Simulation summary

* (001) orthorhombic In2Se surface (space group #63), 12.0-Å-thick slab: SOGGA (remark: doubtful: it includes the strain energy of another functional's geometry) surface energy 0.3 J/m²
* (0001) rhombohedral Ni2AgSn4 surface (space group #166), 8.8-Å-thick slab: r2SCAN surface energy 0.9 J/m²
* (10-10) hexagonal TaNiSi surface (space group #189), 5.3-Å-thick slab: SevenNet-l3i5 (machine-learned potential) surface energy 2.5 J/m²
* (100) monoclinic CaTi2WO8 surface (space group #12), 10.5-Å-thick slab: MACE-MPA-0 (machine-learned potential) surface energy 0.5 J/m²
* (110) orthorhombic HfTiSe4 surface (space group #74), 12.9-Å-thick slab: PBEsol surface energy 0.5 J/m²
* (110) cubic SnPo surface (space group #216), 12.7-Å-thick slab: rVV10 (remark: doubtful: it includes the strain energy of another functional's geometry) surface energy 0.2 J/m²
* RbIF (space group I4/mmm), (001) surface, 10.3 Å film: LDA (remark: doubtful: it includes the strain energy of another functional's geometry) surface energy 1.2 J/m²
* (10-11) trigonal SrMg2As2 surface (space group #164), 10.1-Å-thick slab: rSCAN (remark: doubtful: it includes the strain energy of another functional's geometry) surface energy 0.5 J/m²
* (100) tetragonal HfVGa surface (space group #129), 7.4-Å-thick slab: LDA (remark: doubtful: it includes the strain energy of another functional's geometry) surface energy 2.5 J/m²
* (110) tetragonal Sc4Rh3Cu surface (space group #123), 11.2-Å-thick slab: PBEsol surface energy 1.7 J/m²
* (100) orthorhombic CsRbPdSe2 surface (space group #44), 3.8-Å-thick slab: r2SCAN surface energy 0.5 J/m²
* PtNi8 (space group I4/mmm), (101) surface, 12.8 Å film: SevenNet-l3i5 (machine-learned potential) surface energy 2.3 J/m²